Within r²SCAN, Ta3Re2C3 in I4/mmm is found to have an average volume per atom of 12.1 Å^3/atom.